Simulation summary

Compound & Space group & System & Functional & Remark & Result \\
\hline
metal–ferroelectric–metal stack (P4mm KNbO$_{3}$ (001) film, RhAl (001) electrodes with Rh termination, short-circuited) & - & 16 cation planes thick, ending in NbO2 below and KO above, CsCl-type RhAl strained to fit the film, abrupt single-domain model, polarized toward the top interface, reached by spontaneous reversal from the opposite polarity & r2SCAN+rVV10 & the same calculation in HSE06 missed its lab check; the electrode is strained by up to 5.6%; sensitive to the k-mesh; carriers spilled into the film in r2SCAN+rVV10, so barriers and fields reflect a pinned band edge, not the interface & electron injection barrier at the electrode from which the polarization points away 0.01 eV; n-type Schottky barrier with polarisation pointing towards the interface -0.20 eV; hole barrier height for polarization directed away from the interface 1.97 eV; hole barrier Φ$_{h}$ at the interface with positive bound polarization charge 2.18 eV \\
alpha-Al$_{2}$O$_{3}$ & - & Zn$_{\mathrm{Al}}$, net magnetization 1 μB (q = 0), 0 μB (q = -1) & HISS & such values missed their lab check & vertical emission energy for radiative electron capture at charge state 0 6.41 eV; vertical optical transition energy for electron ionization at q = -1 9.12 eV; vertical emission energy for recombination of a valence band hole with the defect in charge state -1 0.32 eV; vertical optical ionization energy, hole to the valence band, initial charge state 0 3.03 eV \\
low-cristobalite SiO$_{2}$(101) with 4.9 single silanol groups per square nanometre & - & reaction O-H* + Co(iPr-amd)2 → O-Co(iPr-amd)* + HiPr-amd (first ligand exchange; iPr-amd = N,N'-diisopropylacetamidinato), 1.63 nm² surface cell & rev-vdW-DF2//r2SCAN+rVV10 & not checked against measurements & E$_{rxn}$ (separated products vs. separated reactants) -0.30 eV; energy of reaction from isolated reactants to adsorbed products, before any product desorbs -1.60 eV; energy needed to release the adsorbed product into the gas phase 1.31 eV \\
first intermediate in the aqueous cleavage of the Ge-Si bond of GeH(OH)$_{2}$-SiH$_{3}$ (a cluster model of SiGe) by water (helped by NH$_{3}$) & - & 3 further explicit waters, etchant at 1 mol/L, associative path; at this point: adduct & B3LYP-D4/C-PCM & - & Ge–Si_LG distance (LG: leaving group) 2.397 Å \\
Si dangling bond back-bonded to three Si atoms near the HfSiO$_{4}$/Si(001) interface & - & 0.6 Å into the Si from interface 1, the upper (001) face of Si against HfSiO4, total charge 0, reaction: Si-H → H in one of that atom's back bonds & DFT (r2SCAN) & one path at one site in one model; the same calculation in HSE06 missed its lab check & forward activation energy 1.68 eV; E$_{TS}$ − E$_{FS}$ 0.11 eV; ΔE = E$_{final}$ − E$_{initial}$ 1.58 eV \\
diamond cubic Si & Fd-3m & Te on Si's site next to interstitial O, net spin 0 μB at charge +2 and 1 μB at charge +1 & DFT (r2SCAN) & this method missed its lab check & E(2+/+) - E$_{VBM}$ 0.43 eV; E$_{CBM}$ - E(2+/+) 0.34 eV \\
elementary step Al(CH$_{3}$)$_{2}$Cl* → Al(CH$_{3}$)Cl* + CH$_{3}$* over Al/Cu-terminated CuAl$_{2}$(101) (θ phase) & - & - & r2SCAN+rVV10//rev-vdW-DF2 & the same calculation in rev-vdW-DF2 missed its lab check & forward barrier E$_{a}$,fwd, referenced to the adsorbed reactant 0.47 eV; transition-state energy referenced to the vapor-phase reactant -1.02 eV \\
fluorinated monoclinic HfO$_{2}$(001) surface with 7.6 bridging F atoms per nm² & - & C atom (bonded to H and 2 C; one of 3 alike) of intact adsorbed pyridine, at a coverage of 0.95/nm² & PBEsol ΔSCF on r2SCAN+rVV10 geometries & its lab check passed, but had no case like this; one of several forms of this termination; the surface is metastable, as it has a lower form & E$_{B}$(C 1s) (adsorbate-free surface E$_{vac}$ = 0, calibrated to one experimental line) 291.20 eV \\
polar Pca2₁ phase of Hf$_{0.5}$Zr$_{0.5}$O$_{2}$ with 6.25 cat.% La and Cl on 3.12% of anion sites & - & stress-free, Hf$_{15}$Zr$_{15}$La$_{2}$O$_{62}$Cl$_{2}$ SQS supercell, one configuration & hybrid DFT (HSE06) & not checked against measurements & K$_{VRH}$ 184 GPa; shear modulus (Voigt–Reuss–Hill average) 99 GPa \\
SiCl$_{3}$I* dissociation to SiCl$_{3}$* and I* on Mo/Si-terminated t-MoSi$_{2}$(110) & - & - & harmonic transition-state theory on rev-vdW-DF2 & this method missed its lab check on barriers & lg(k$_{fwd}$/s⁻¹) at 200 °C 10.8; lg(k$_{fwd}$/s⁻¹) at 300 °C 11.0; lg(k$_{fwd}$/s⁻¹) at 400 °C 11.2; log10 k$_{b}$ (s⁻¹ per site, unit coverages) at 300 °C 7.0; log10 of the fraction of gas-phase collisions with the surface that lead to reaction at 300 °C 0.0 \\
elementary step N$_{2}$H$_{4}$* + I* ⟶ NH$_{2}$NH* + HI* on I-precovered Mo(321) at 5.4 I per nm² & - & surface cell area 1.11 nm² & r2SCAN+rVV10//rev-vdW-DF2 & the same calculation in rev-vdW-DF2 missed its lab check on clean surfaces' barriers; the layer rearranges into a higher form than its reference, and a lower one may exist & transition-state energy relative to the separately adsorbed reactants 1.48 eV; activation barrier for the back reaction starting from separately adsorbed products 0.32 eV \\
near-interfacial V_O in an amorphous HfO$_{2}$/Al$_{2}$O$_{3}$ bilayer, both layers amorphous & - & 0.9 Å from interface 1 on the amorphous HfO$_{2}$ side & DFT (r2SCAN) & one site in one model; the defect moves or rebonds away from this site; a lower structure may be missing; the same calculation in HSE06 missed its lab check & (+2/0) charge transition level above the VBM of amorphous HfO$_{2}$ 3.28 eV \\
H–acac bond cleavage in adsorbed Hacac to give acac* and H* on the (100) face of Ir & - & Hacac: acetylacetone (enol), acac: acetylacetonate & r2SCAN+rVV10//rev-vdW-DF2 & not checked against measurements & ΔE of reaction with adsorbates at infinite separation -0.19 eV \\
(OH + H)/AlN(10$\bar{1}$0) at full coverage (one OH atop each surface Al, one H atop each surface N) & - & those unreacted N-H bonds that were held in place (6 per cell) around the step O-H* + SiMe3(NMe2) → O-SiMe3* + HNMe2, cell area 0.9 nm² & finite-field PBEsol & not checked against measurements; the product may have lower forms; each bond is taken as a local mode & total infrared stretching intensity after the reaction step, polarised perpendicular to the surface 117 km/mol \\
a-InGaZnO$_{4}$ (low density, 5.24 g/cc) & - & O atom (neighbours Zn at 1.86 Å (which has 3 O), Zn at 1.89 Å (4 O), In at 2.05 Å (5 O)), defect-free quenched configuration #8, spectral broadening 1 eV, measured ZnO peak used as the energy calibration standard & r2SCAN with half a core hole & not checked against measurements; a learned potential made the glass & cross section at the 1st of 2 maxima in the O K-edge NEXAFS spectrum 1.05 Mb; O K-edge XAS peak cross-section (peak 2 of 2) 0.51 Mb \\
Ge4SeS3 & P-1 & P on Se's site, an ordered alloy & hybrid DFT (HSE06) & may be too deep; not checked against measurements & E(0/-) - E$_{VBM}$ 0.19 eV; E$_{CBM}$ - E(0/-) 1.45 eV \\